{"formula": "5-layer stack of WS2 in AbA BcB CbC BaB AbA stacking", "case": "sites lettered from the bottom, anions in capitals", "xc": "r2SCAN+rVV10", "remark": "not checked against measurements", "layer-layer binding energy per vdW interface [meV/Å^2]": 22.52, "potential step (top vacuum minus bottom vacuum) [mV]": -109.6, "P_2D (out of plane, positive upward) [pC/m]": -0.970}
{"formula": "antiparallel bilayer of Bi2Se3 on InSe sliding from AbbA BaCbA to AbbA CbAcB stacking", "case": "sites lettered from the bottom, anions in capitals, strained to a common lattice", "xc": "rev-vdW-DF2", "remark": "not checked against measurements; sensitive to the choice of valence shells", "interlayer binding energy (in AbbA CbAcB stacking) [meV/Å²]": 17.82, "sliding barrier (out of AbbA CbAcB stacking) [meV per unit cell]": 32.33, "sliding barrier per area (out of AbbA CbAcB stacking) [meV/Å²]": 2.227, "sliding barrier (out of AbbA BaCbA stacking) [meV per unit cell]": 13.33, "peak interlayer shear stress (out of AbbA CbAcB stacking) [MPa]": 453}